DFT results

[DFT (r2SCAN)] Sc substituting for Al at the coincidence interface of Al3Sc(111) with N-terminated TiN(111), one antisite atom per 0.87 nm², matched at 1:4 surface cells, rotated by 0°, TiN strained by -3.4% and -3.4% (remark: this method missed its lab check; an idealized interface, with no sites tried inside the TiN; the conductor would break within itself first): Rice-Wang change in the work of separation per antisite atom (negative if embrittling) (antisite atom on the Al3Sc fracture surface) = 1.02 eV, change in the work of separation per area (antisite atom on the Al3Sc fracture surface) = 0.19 J/m²
[harmonic transition-state theory on optB88-vdW//rev-vdW-DF2] formation of Ru* and cyclo[CH₂CHCHCHCHCH]* from Ru(cyclo[CH₂CHCHCHCHCH])* on the RuAl(100) surface terminated by Al atoms (remark: the same calculation in rev-vdW-DF2 missed its lab check on barriers; DFT didn't follow the whole path): log10 of the forward rate constant in s⁻¹ (200 °C) = -9.8, log10 of the forward rate constant in s⁻¹ (300 °C) = -6.2, log10 of the forward rate constant in s⁻¹ (400 °C) = -3.6, log10 of the backward rate constant in s⁻¹ (300 °C, per site at unit coverages) = -0.4
[r2SCAN-D4/SMD//B3LYP-D4] the aqueous cleavage of the Ga-N bond of Ga(OH)2(H2O)-NHGa(OH)2(H2O) (a cluster model of GaN) by oxalic acid, 3 further explicit waters, etchant at 1 mol/L, a path on which the metal first binds the new group (remark: this method missed its lab check; in ωB97M-V/SMD it lies below a neighboring minimum, so is no barrier from that side; the vibrations don't confirm a saddle; includes the metal's uptake of water; the metal may hold too few waters; forms with a further bridge, which can be much lower, were left out): Gibbs energy of the first transition state relative to the separated reactants (Ga-O forms, 25 °C) = -16.0 kJ/mol
[HSE06 on r2SCAN+rVV10 geometries] substrate-free Hf₀.₅Zr₀.₅O₂ film with a thickness of 8 cation layers, cut parallel to the (110) plane of the polar Pca21 crystal, polar axis c, Hf and Zr in alternate planes, bare (remark: not checked against measurements): surface energy (mean of both faces) = 1.59 J/m², energy relative to the bulk monoclinic (P21/c) phase = 523.6 meV per cation, energy of the crystal that it was cut from relative to the bulk monoclinic (P21/c) phase = 67.1 meV per cation, magnitude of the difference between its faces' vacuum levels = 0.00 eV